Q: What does r²SCAN with the coupling to phonons give for In3O2 (space group R-3m) (spin-orbit: if heavy)?
A: The γ (r2SCAN, with SOC correction if any) is 3.42 mJ/(mol K²).

Q: What does r²SCAN with the coupling to phonons give for Sc3Rh4Al (space group R-3m)?
A: The γ (r2SCAN, with SOC correction if any) is 3.24 mJ/(mol K²).

Q: What does r²SCAN with the coupling to phonons give for Ti4MoN2 (space group I4/mmm) (spin-orbit: if heavy)?
A: The γ (r2SCAN, with SOC correction if any) is 20.28 mJ/(mol K²).

Task: estimate the r²SCAN with the coupling to phonons result for Cs3Ag (space group P63/mcm) (spin-orbit: if heavy).
Answer: γ (r2SCAN, with SOC correction if any) 10.25 mJ/(mol K²)